Calculated properties

r2SCAN run on B1 KF, at p = 10 GPa (remark: doubtful) finished: hole mass (harmonic mean over directions) = 2.649 m_e
PBEsol run on Sc₂InGaO₆ (scandium indium gallium oxide) (Cm), +1.2% (001) biaxial strain finished: hole mass (harmonic mean over directions) = 2.238 m_e, energy relative to the unstrained cell = 2.211 meV/atom, mean in-plane stress, positive in tension = 2.715 GPa
PBE run on ordered Mg₀.₂₅Zn₀.₇₅O (Cm), +3% (001) biaxial strain finished: hole mass (harmonic mean over directions) = 0.601 m_e, energy relative to the unstrained cell = 11.25 meV/atom, mean in-plane stress, positive in tension = 4.931 GPa
PBEsol run on tetragonal BaO2 (I4/mmm), -1% uniaxial strain along [100] finished: hole mass (harmonic mean over directions) = 2.685 m_e, energy relative to the unstrained cell = 0.583 meV/atom, uniaxial stress, positive in tension = -1.000 GPa
TPSS run on Ba₂ZrTiO₆ (barium zirconium titanium oxide) (Fm-3m) (remark: doubtful) finished: hole mass (harmonic mean over directions) = 1.214 m_e
PBE run on zircon-type TmVO₄, +2% uniaxial deformation along [110] (remark: doubtful: the gap is so narrow that the bands may be inverted) finished: hole mass (harmonic mean over directions) = 7.241 m_e
PBE run on ordered Al₀.₅Ga₀.₅P (P3m1), (0001) in-plane biaxial strain of +2%, no out-of-plane cell relaxation finished: hole mass (harmonic mean over directions) = 0.368 m_e, energy relative to the unstrained cell = 9.064 meV/atom, mean in-plane stress, positive in tension = 3.634 GPa
GLLB-SC run on Al1 As1 Ga1 P1 (P3m1) finished: hole mass (harmonic mean over directions) = 0.250 m_e
PBE run on Cd2ZnSe3 (I-4m2), -2% biaxial strain in the (001) plane finished: hole mass (harmonic mean over directions) = 0.158 m_e, energy relative to the unstrained cell = 3.919 meV/atom, mean in-plane stress, positive in tension = -1.066 GPa
PBEsol run on ordered CdS₀.₆Se₀.₄ (R3m), +2% (0001) biaxial strain finished: hole mass (harmonic mean over directions) = 0.210 m_e, energy relative to the unstrained cell = 5.494 meV/atom, mean in-plane stress, positive in tension = 1.824 GPa
PBEsol run on ordered In₀.₆Ga₀.₄N (C2/m) (remark: doubtful: the gap is so narrow that the bands may be inverted) finished: hole mass (harmonic mean over directions) = 0.565 m_e
r²SCAN+rVV10 run on fergusonite YNbO₄ (C2/c), +1.5% uniaxial deformation along [001] finished: hole mass (harmonic mean over directions) = 1.735 m_e